Q: What does rev-vdW-DF2 give for the reaction Ir(CH2CHCHCH2)(Cp)* → Ir(cyclo[CCHCHCHCH])(CH2CHCHCH2)* + H* on Ir(111) precovered with 5.6 NH per nm² (surface cell area 1.61 nm²) (remark: the layer has a lower arrangement that the search missed; counts from the reactant's rearranged layer; the top may be too high, as its layer is in a higher form than the reactant's; the search may have missed a lower arrangement of the layer)?
A: The C-H distance in the transition state (breaking bond) is 1.42 Å, the magnitude of the transition state's imaginary frequency (rigid slab) is 544 cm-1, the net Bader charge on the adsorbate in the transition state is -0.09 e and the zero-point correction to the forward barrier is -0.18 eV.